Q: What does mBEEF give for Fe2Rh5Cu (space group #139)?
A: The average DOS within approximately ±0.4 eV of the Fermi level is 1.048 states/eV per atom, the spin polarization P close to the Fermi level is -1.53 % and the max. atomic spin moment ms is 3.241 μ_B.

Task: estimate the rMS-RPBEl result for Ni6Pd2Sn3Sb (space group #25) (+1% axial strain in the [001] direction).
Answer: average DOS within approximately ±0.4 eV of the Fermi level 0.655 states/eV per atom

Task: estimate the vdW-DF result for Sc3TeS2 (space group #164) (-2.25% (0001) biaxial strain).
Answer: average DOS within approximately ±0.4 eV of the Fermi level 0.579 states/eV per atom

Q: What does r²SCAN give for La3Ni2S6 (space group I4/mmm) (-1.2% biaxial strain in the (001) plane)?
A: The average DOS within approximately ±0.4 eV of the Fermi level is 0.435 states/eV per atom, the total energy per atom referenced to zero strain is 3.692 meV/atom and the ⟨σ∥⟩ (tension positive) is -2.289 GPa.